Q: What does r2SCAN give for Ba3ScIr2O9 in P63/mmc?
A: The ρ is 7.92 g/cm3, the formation energy ΔE<sub>cp</sub> relative to the most competing phases is -1 meV/atom, the cohesive energy per atom is 5.69 eV/atom and the D(E<sub>F</sub>) is 0.32 per eV per atom.

Task: estimate the r2SCAN+rVV10 result for Pb<sub>3</sub>NiLu<sub>5</sub> in No. 193.
Answer: net magnetization 0.0 μ_B/atom

Q: What does r2SCAN give for the (100) surface of CaPdHg5 in P4/mmm?
A: The surface energy per unit area is 0.5 J/m2.

Q: What does DD-RSH-CAM with spin-orbit coupling give for In<sub>5</sub>Y<sub>3</sub>S<sub>12</sub> in No. 11?
A: The calculated band gap E<sub>g</sub> is 2.7 eV.

Task: estimate the r2SCAN result for a (100) slab of Pd<sub>2</sub>Th<sub>5</sub> in No. 15.
Answer: surface energy per unit area 1.2 J/m2

Q: What does r2SCAN give for a neutral vacancy on the O sublattice in CaFe2O4-type Al<sub>2</sub>MgO<sub>4</sub>?
A: The vacancy-induced Δμ<sub>tot</sub> is 0.00 μB.

Task: estimate the r2SCAN result for FeCu<sub>3</sub>S<sub>4</sub> in No. 156.
Answer: shear modulus of elasticity 27 GPa and Young's modulus 74 GPa

Task: estimate the HSE06, as a correction to r2SCAN+rVV10 result for a (110) slab of SnCoNb half-Heusler.
Answer: HSE06-calculated ionization energy (IE) 4.98 eV and hybrid-functional (HSE06) electron affinity at the most stable facet 3.52 eV

Task: estimate the r2SCAN result for a (01-11) slab of Ga<sub>2</sub>Pt<sub>2</sub>Mg in No. 164 (slab: large).
Answer: OH adsorption energy (r2SCAN) -0.27 eV, OOH adsorption energy (r2SCAN) 3.11 eV and r2SCAN adsorption energy difference (OH minus OOH) -3.375 eV

Q: What does r2SCAN give for Ni<sub>4</sub>Co<sub>5</sub> in No. 139?
A: The net magnetization is 1.3 μ_B/atom.

Task: estimate the r2SCAN+rVV10 result for chalcopyrite GaAgTe<sub>2</sub>.
Answer: CB to CB+1 separation ΔE at the CBM k-point 1.38 eV, minimum splitting between the top two valence bands near the VBM 0.11 eV, lowest hole effective mass in any crystal direction 0.26 m_e, highest hole effective mass in any crystal direction 0.52 m_e, energy separation between the VBM and the opposite-spin valence band edge 0.00 eV and energy separation to the next band at the valence band maximum 0.18 eV

Task: estimate the r2SCAN+U (on a learned potential's structures, which DFT didn't relax again where its forces were small, with any size correction from that potential's own relaxations) result for Nd3FeO6 in Cmc21 (remark: here with no correction for the supercell's size).
Answer: diffusion barrier of interstitial hydrogen along the most favourable path 0.389 eV